compound  symmetry  functional  calculated band gap Eg [eV]
Be3C3Sc2  #194  HSE06  0.53
Al2GaIn3S15Zn6  #157  HSE06  2.30